DFT results

According to PBEsol, La3NiCu3 (C2/m, No. 12) has a θD from elastic constants of 188.9 K.

According to PBEsol, Ru3CuAl8 (Immm, No. 71) has a θD from elastic constants of 515.6 K.

At the PET-OMAD-S+D3(BJ) (machine-learned potential) level, In2Al2AsSb3 (P1, No. 1) shows a θD from elastic constants of 230.8 K.

According to PBEsol, Ta5Sn (Cmmm, No. 65) has a θD from elastic constants of 263.6 K.